First-principles data

1. (101)-oriented alpha-cristobalite SiO₂ with a silanol number of 4.9 OH/nm2 (all single silanols), reaction O-SiHMe(OEt)* + H2O → O-SiHMe(OH)* + EtOH (co-reactant's ligand exchange; following O-H* + SiHMe(OEt)2 → O-SiHMe(OEt)* + EtOH; the grafted Si is bonded to one O of the surface), 1.63 nm² supercell: r2SCAN+rVV10 (remark: not checked against measurements) adsorption energy before reaction (negative if bound) -0.79 eV, reaction energy (from the separated reactants to the separated products) 0.06 eV, reaction energy (from the separated reactants to the separated products, at the best site found) 0.00 eV, reaction energy (from the separated reactants to the adsorbed products, before desorption) -0.80 eV, desorption energy of the gaseous product 0.86 eV
2. Ge(111), with one H on each top Ge atom, reaction Ge-H* + InMe3 → Ge-InMe2* + CH4 (ligand exchange on a hydrogen-ended surface), 1.25 nm² cell: RPBE//r2SCAN+rVV10 (remark: not checked against measurements) adsorption energy before reaction (negative if bound) 0.17 eV, reaction energy (from the separated reactants to the separated products) -1.09 eV, reaction energy (from the separated reactants to the adsorbed products, before desorption) -0.93 eV, desorption energy of the gaseous product -0.16 eV
3. β-Si₃N₄(0001) terminated with 6.0 NH₂ and 6.0 NH groups per nm², reaction N-Zr(C5H5)(NH2)2* + NH3 → N-Zr(NH2)3* + CpH (co-reactant's ligand exchange; following N-H* + ZrCp(NMe2)3 → N-Zr(C5H5)(NMe2)2* + HNMe2 and then N-Zr(C5H5)(NMe2)2* + NH3 → N-Zr(C5H5)(NH2)(NMe2)* + HNMe2 and then N-Zr(C5H5)(NH2)(NMe2)* + NH3 → N-Zr(C5H5)(NH2)2* + HNMe2; the grafted Zr is bonded to one NH of the surface), 1.50 nm² supercell: rev-vdW-DF2//r2SCAN+rVV10 (remark: not checked against measurements) adsorption energy before reaction (negative if bound) -0.66 eV, reaction energy (from the separated reactants to the separated products) 1.09 eV, reaction energy (from the separated reactants to the separated products, at the best site found) 1.01 eV, reaction energy (from the separated reactants to the adsorbed products, before desorption) 0.82 eV, desorption energy of the gaseous product 0.27 eV
4. otherwise passivated Si(001)-(2×1):Cl surface, reaction C2H2(g) → C2H2* (addition to dangling bonds; one C atom bonds to each site) at the two atoms of one dimer (bare Si and bare Si), 2.36 nm² supercell: rev-vdW-DF2//r2SCAN+rVV10 (remark: not checked against measurements) adsorption energy before reaction (negative if bound) -0.78 eV, reaction energy (from the separated reactants to the product) -3.05 eV